At the ωB97M-V//r2SCAN+rVV10 level, AlMe2Cl adsorbed on α-cristobalite SiO2(101) with 4.9 F per nm² (not dissociated, surface concentration 0.61E14 cm-2) (remark: not checked against measurements; counts from the monomer, though the vapour can be largely dimers) shows an E_slab+ads − E_slab − E_ads,free of -0.64 eV.